compound  symmetry  case  functional  remark  result
CaCo2P2  P3221  As substituting for P, 16.7% As  evGW@r2SCAN  doubtful  calculated largest energy gap near the Fermi level 0.540 eV; calculated electronic gap between occupied and empty levels 0.540 eV
KAgF5  #12  (100)-oriented surface, 4.2 Å thick film  r²SCAN  -  workfunction 8.85 eV
ScRuNiSi2  #119  (100)-oriented surface, 7.7 Å thick film  r²SCAN  -  N(E) within ~0.2 eV of E_F 0.538 states/eV per atom
TiO2  P3121  Cl substituting for O, 1 in 18  vdW-DF-C09  -  total spin magnetic moment of the cell 0.926 μB; highest spin moment of any atom 0.270 μB
SrPt3Si2  #194  -  HSE06  -  calculated VBM–CBM gap 0.00 eV
Zr2NbCN2  #139  neutral point defect V_Nb, 30-atom supercell  r2SCAN+SOC  -  N(E) within ~0.4 eV of E_F 0.211 states/eV per atom
Ba8As4SeS  F-43m  -  PBEsol+D3(BJ)  -  mean atomic volume 41.2 Å³/atom
InAl3P3As  Pm  -  mBEEF  -  directionally averaged hole effective mass (harmonic mean) 0.411 m_e
Ruddlesden–Popper antiperovskite Li7O2Br3  -  neutral point defect V_Br (12-fold site), 24-atom cell, chemical potentials of the pure elements  HSE06  -  defect formation energy 4.03 eV
perovskite YCrO3  -  (001)-oriented surface, 5.2 Å thick film  PBEsol+U  not the ground state  magnetic moment per atom 0.60 μB per atom
Fe2CoNi3  #164  -  EAM (force field)  -  minimum optical phonon frequency ω_min at the Γ point (imaginary modes negative) 61.25 cm^-1
MnRhNiGa  #216  -  HSE06  doubtful: it includes the strain energy of another functional's geometry  formation energy from the elements -0.67 eV per atom